First-principles data

According to r²SCAN, rhombohedral Th₃Os₃Ir₄B₂ (R3m, rhombohedral) has a V/N of 16.5 Å³/atom.
At the r²SCAN+U level, orthorhombic MoTcF₇ (Cmmm, orthorhombic) shows a V/N of 14.2 Å³/atom.
At the r²SCAN level, monoclinic Na₅Fe₃O₈ (C2/m, monoclinic) shows a V/N of 10.6 Å³/atom.
According to r²SCAN, cubic PdAs₃ (Im3̄, cubic) has a V/N of 20.5 Å³/atom.
According to GGA-PBE, cubic Li₃Sn (Fm3̄m, cubic) has a V/N of 17.8 Å³/atom.
At the r²SCAN+U+rVV10 level, monoclinic SrFeAlO₄ (C2/m, monoclinic) shows a V/N of 10.8 Å³/atom.
At the GGA-PBE level, trigonal nickel perrhenate (P3̄, trigonal) shows a V/N of 17.3 Å³/atom.
According to GGA-PBE, monoclinic CrAsS₄ (C2/m, monoclinic) has a V/N of 24.8 Å³/atom.
At the r²SCAN level, Na6LiSe3F (P63mc) shows a V/N of 21.7 Å³/atom.
According to r²SCAN+U+rVV10, WBrCl2 (C2/m) has a V/N of 25.7 Å³/atom.
According to r²SCAN, orthorhombic MnCrCl₄ (Fdd2, orthorhombic) has a V/N of 22.4 Å³/atom.
At the r²SCAN+rVV10 level, triclinic B₇O₉F₃ (P1, triclinic) shows a V/N of 11.5 Å³/atom.
According to r²SCAN+rVV10, triclinic K₃SiCl₆ (P1̄, triclinic) has a V/N of 31.4 Å³/atom.
According to r²SCAN+U, rhombohedral CoCr₃O₆ (R3̄, rhombohedral) has a V/N of 9.4 Å³/atom.
At the r²SCAN level, FeI2 (Pnnm) shows a V/N of 31.0 Å³/atom.
At the HSEsol level, Li2BaMg2Te4 (C2/m) shows a V/N of 31.3 Å³/atom.
According to r²SCAN, tetragonal PaPS (I4/mmm, tetragonal) has a V/N of 19.4 Å³/atom.
According to GGA-PBE, ThRu2Si2 (I4/mmm) has a V/N of 17.4 Å³/atom.
At the r²SCAN level, orthorhombic BaCaSi (Pnma, orthorhombic) shows a V/N of 33.0 Å³/atom.
According to r²SCAN, orthorhombic Fe₂GeSe₄ (Pmn2₁, orthorhombic) has a V/N of 24.4 Å³/atom.
According to r²SCAN, monoclinic Y₆CoBi₂ (P2₁/c, monoclinic) has a V/N of 29.2 Å³/atom.
At the r²SCANh level, tetragonal CsAcSnO₄ (I4mm, tetragonal) shows a V/N of 16.5 Å³/atom.
According to r²SCANh, orthorhombic LiTlS₂ (Pna2₁, orthorhombic) has a V/N of 23.7 Å³/atom.
At the r²SCAN+rVV10 level, orthorhombic LiPbBr₃ (Cmcm, orthorhombic) shows a V/N of 26.0 Å³/atom.